Compound	Space group	Case	Functional	Result
In2Rh	#225	-	BEEF-vdW	softest optical mode frequency at q = 0 (negative if unstable) 131.2 cm-1
FH2Na2Rb	#139	-	AFQMC	cohesive energy of the solid 2.525 eV/atom
Sc3SeTe2	#71	-	r2SCAN	theoretical bandgap 0.00 eV
I3InNa2	#71	-	PBEsol	transverse sound velocity v_t of the polycrystalline aggregate 1.335 km/s; Θ_D (elastic) 135.2 K
GeSiTi	#43	-	HSE06	density of states N(E) averaged over approximately E_F ± 0.2 eV 0.265 states/eV per atom
GaNi4Sc	#216	-	WC	E_f -0.47 eV/atom
ScNiAs	F-43m	-	r2SCAN	softest optical mode frequency at q = 0 (negative if unstable) 208.5 cm-1; orientation-averaged phonon thermal conductivity at 300 K 15.26 W/mK; direction-averaged lattice contribution to the thermal conductivity at 300 K with every element isotopically pure 15.75 W/mK
Al3In3NP5	#156	at 4.5 GPa	HISS	atomic volume 20.0 Å3/atom